{"compound": "amorphous indium-gallium oxide (3:1 In:Ga)", "system": "In atom (neighbours O at 2.15, 2.18, 2.23, 2.24, 2.27 and 2.36 Å; nearest metal Ga at 3.22 Å; 2.99 Å from the defect) at interstitial H (charge +1; as a hydroxyl; nearest metals In at 2.6 Å, In at 2.7 Å, In at 2.8 Å, In at 2.9 Å and In at 3.0 Å)", "method": "LAK on r2SCAN geometries", "remark": "such values missed their lab check, which had only other elements; a learned potential made the glass; includes a lasting rearrangement of the glass", "quadrupole coupling C_Q of ¹¹⁵In [MHz]": 211, "field-gradient asymmetry η": 0.28}
{"compound": "amorphous InGaZnO4 (cooled at 3 K/ps)", "system": "In atom (bonded to 5 O; 2.67 Å from the defect) at interstitial H (charge -1; as a hydroxyl; nearest metals Ga at 2.3 Å, Ga at 2.5 Å, In at 2.7 Å, In at 2.9 Å and Ga at 2.9 Å)", "method": "LAK on r2SCAN geometries", "remark": "such values missed their lab check, which had only other elements; a learned potential made the glass; it may ionize in a larger cell; metals trap two of the electrons, and in HSE06 such forms are almost never as stable as charge +1; includes a lasting rearrangement of the glass", "quadrupole coupling C_Q of ¹¹⁵In [MHz]": 141}
{"compound": "amorphous indium gallium zinc oxide with an atomic ratio of In:Ga:Zn = 2:1:1", "system": "In atom (bonded to 5 O at 2.02 to 2.22 Å), no defects, quench #6", "method": "LAK on r2SCAN geometries", "remark": "such values missed their lab check, which had only other elements; a learned potential made the glass", "quadrupole coupling C_Q of ¹¹⁵In [MHz]": 310}
{"compound": "amorphous indium-gallium oxide (1:1 In:Ga)", "system": "In atom (bonded to 6 O; to 5 O without the defect; 3.34 Å from the defect) at an O vacancy holding one H (charge +1; as H on metal; the missing O was bonded to 3 In and 1 Ga; nearest metals Ga at 1.8 Å, In at 2.3 Å, In at 2.4 Å, Ga at 3.2 Å and In at 3.3 Å)", "method": "LAK on r2SCAN geometries", "remark": "such values missed their lab check, which had only other elements; a learned potential made the glass", "quadrupole coupling C_Q of ¹¹⁵In [MHz]": 278}
{"compound": "amorphous indium-zinc oxide (5:1 In:Zn)", "system": "In atom (bonded to 6 O; to 5 O without the defect; 3.43 Å from the defect) at interstitial H (charge -1; as H on metal; nearest metals In at 1.9 Å, In at 2.0 Å, In at 2.7 Å, In at 2.9 Å and In at 3.4 Å)", "method": "LAK on r2SCAN geometries", "remark": "such values missed their lab check, which had only other elements; a learned potential made the glass; usually not the lowest form at this charge; includes a lasting rearrangement of the glass", "quadrupole coupling C_Q of ¹¹⁵In [MHz]": 196}
{"compound": "amorphous In-Ga oxide (In:Ga = 1:2)", "system": "In atom (with a share of the trapped electrons; neighbours O at 2.06, 2.18, 2.21 and 2.35 Å; nearest metal In at 2.77 Å; 3.78 Å from the defect) at interstitial H (charge -1; as a hydroxyl; nearest metals Ga at 2.3 Å, Ga at 2.5 Å, In at 2.7 Å, Ga at 2.9 Å and In at 3.1 Å)", "method": "DFT-r2SCAN", "remark": "such values missed their lab check, which had only other elements; a learned potential made the glass; metals trap two of the electrons, and in HSE06 such forms are almost never as stable as charge +1", "quadrupole coupling C_Q of ¹¹⁵In [MHz]": 313, "field-gradient asymmetry η": 0.84}
{"compound": "amorphous indium gallium zinc oxide with an atomic ratio of In:Ga:Zn = 4:1:1", "system": "In atom (bonded to 6 O; 3.57 Å from the defect) at interstitial H (charge +1; as a hydroxyl; nearest metals In at 2.5 Å, In at 2.6 Å, In at 2.8 Å, Ga at 3.1 Å and In at 3.1 Å)", "method": "DFT-r2SCAN", "remark": "such values missed their lab check, which had only other elements; a learned potential made the glass", "quadrupole coupling C_Q of ¹¹⁵In [MHz]": 121, "field-gradient asymmetry η": 0.80}
{"compound": "amorphous In2O3", "system": "In atom (bonded to 5 O at 2.05 to 2.23 Å), defect-free, quenched sample 3", "method": "DFT-r2SCAN", "remark": "such values missed their lab check, which had only other elements; a learned potential made the glass", "quadrupole coupling C_Q of ¹¹⁵In [MHz]": 119, "field-gradient asymmetry η": 0.37}
{"compound": "amorphous indium-gallium oxide (1:5 In:Ga)", "system": "In atom (with a share of the trapped electrons; neighbours O at 2.23, 2.43, 2.44 and 2.44 Å; nearest metal Ga at 3.04 Å; 2.01 Å from the defect) at an O vacancy holding one H (charge -1; as H on metal; the missing O was bonded to 1 In and 2 Ga; nearest metals Ga at 1.9 Å, In at 2.0 Å, Ga at 2.4 Å, Ga at 3.4 Å and Ga at 3.6 Å)", "method": "LAK on r2SCAN geometries", "remark": "such values missed their lab check, which had only other elements; a learned potential made the glass; metals trap two of the electrons, and in HSE06 such forms are almost never as stable as charge +1", "quadrupole coupling C_Q of ¹¹⁵In [MHz]": -312, "field-gradient asymmetry η": 0.45}
{"compound": "amorphous indium gallium zinc oxide with an atomic ratio of In:Ga:Zn = 3:1:2", "system": "In atom (bonded to 5 O; 3.84 Å from the defect) at interstitial H (charge -1; as H on metal; nearest metals Zn at 1.7 Å, In at 2.0 Å, Ga at 2.9 Å, Zn at 2.9 Å and Zn at 3.2 Å)", "method": "LAK on r2SCAN geometries", "remark": "such values missed their lab check, which had only other elements; a learned potential made the glass; usually not the lowest form at this charge", "quadrupole coupling C_Q of ¹¹⁵In [MHz]": -209}
{"compound": "amorphous indium gallium zinc oxide with an atomic ratio of In:Ga:Zn = 2:2:1", "system": "In atom (with a share of the trapped electrons; neighbours O at 2.06, 2.14, 2.20 and 2.28 Å; nearest metal In at 2.74 Å; 3.97 Å from the defect) at interstitial H (charge -1; as a hydroxyl; nearest metals In at 2.6 Å, Ga at 2.7 Å, In at 2.8 Å, In at 2.9 Å and In at 2.9 Å)", "method": "DFT-r2SCAN", "remark": "such values missed their lab check, which had only other elements; a learned potential made the glass; the structure isn't a minimum in HSE06; metals trap two of the electrons, and in HSE06 such forms are almost never as stable as charge +1; includes a lasting rearrangement of the glass; the sign means little, as η is near 1", "quadrupole coupling C_Q of ¹¹⁵In [MHz]": -114, "field-gradient asymmetry η": 0.85}
{"compound": "amorphous indium gallium zinc oxide with an atomic ratio of In:Ga:Zn = 1:1:2", "system": "In atom (bonded to 5 O; to 6 O without the defect; 2.34 Å from the defect) at an O vacancy (charge 0; the missing O was bonded to 2 In and 2 Zn; nearest metals Zn at 1.7 Å, In at 1.7 Å, In at 2.3 Å, Zn at 3.0 Å and Ga at 3.5 Å)", "method": "DFT-r2SCAN", "remark": "such values missed their lab check, which had only other elements; a learned potential made the glass; the structure isn't a minimum in HSE06", "quadrupole coupling C_Q of ¹¹⁵In [MHz]": -233, "field-gradient asymmetry η": 0.64}
{"compound": "amorphous indium-zinc oxide (1:1 In:Zn)", "system": "In atom (bonded to 5 O; 3.94 Å from the defect) at an O vacancy (charge 0; the missing O was bonded to 1 In and 3 Zn; nearest metals Zn at 1.4 Å, Zn at 1.8 Å, Zn at 1.9 Å, In at 2.3 Å and Zn at 3.0 Å)", "method": "LAK on r2SCAN geometries", "remark": "such values missed their lab check, which had only other elements; a learned potential made the glass", "quadrupole coupling C_Q of ¹¹⁵In [MHz]": 148}
{"compound": "amorphous In-Ga-Zn oxide (In:Ga:Zn = 5:1:3)", "system": "In atom (bonded to 6 O; 3.88 Å from the defect) at interstitial H (charge -1; as a hydroxyl; nearest metals Zn at 2.6 Å, In at 2.6 Å, Zn at 3.0 Å, In at 3.0 Å and In at 3.2 Å)", "method": "LAK on r2SCAN geometries", "remark": "such values missed their lab check, which had only other elements; a learned potential made the glass; it may ionize in a larger cell; metals trap two of the electrons, and in HSE06 such forms are almost never as stable as charge +1; includes a lasting rearrangement of the glass", "quadrupole coupling C_Q of ¹¹⁵In [MHz]": -226}
{"compound": "amorphous indium gallium zinc oxide with an atomic ratio of In:Ga:Zn = 1:2:1", "system": "In atom (bonded to 6 O at 2.09 to 2.28 Å), no defects, quench #3", "method": "LAK on r2SCAN geometries", "remark": "such values missed their lab check, which had only other elements; a learned potential made the glass", "quadrupole coupling C_Q of ¹¹⁵In [MHz]": 129}
{"compound": "amorphous In-Ga-Zn oxide (In:Ga:Zn = 2:1:2)", "system": "In atom (bonded to 5 O; to 6 O without the defect; 2.44 Å from the defect) at an O vacancy (charge 0; the missing O was bonded to 3 In and 1 Ga; nearest metals Ga at 1.6 Å, In at 1.9 Å, In at 2.4 Å, In at 2.4 Å and Ga at 3.5 Å)", "method": "HSE06 on r2SCAN geometries", "remark": "such values missed their lab check, which had only other elements; a learned potential made the glass", "quadrupole coupling C_Q of ¹¹⁵In [MHz]": 120}